Simulation summary

Within r2SCAN+rVV10, the reaction Hf(MeCp)2Me(OMe) → C14H19HfO* + H* (by C-H scission; Hf(MeCp)2Me(OMe) = methoxo(methyl)bis(methylcyclopentadienyl)hafnium) at a full inhibitor layer of (dimethylamino)trimethylsilane (bound by SiMe3(NMe2) → SiC5H14N* + ½ H2; 2.0 per nm²) on bare W(110) (1.48 nm² cell) (remark: the inhibitors move aside, over an unknown barrier) is found to have a Bader charge of the reacting W atom at the transition state of 0.37 e, a Bader charge of the reacting C atom at the transition state of -0.59 e and a Bader charge of the reacting H atom at the transition state of -0.15 e.